Calculated properties

In₅SnBiSb₂Te in P1
functional: DFT-LDA
remark: doubtful: it includes the strain energy of another functional's geometry
formation energy referenced to the P1 phases of In₅SnSb₃Te and In₅SnBi₃Te: 0.676 meV per atom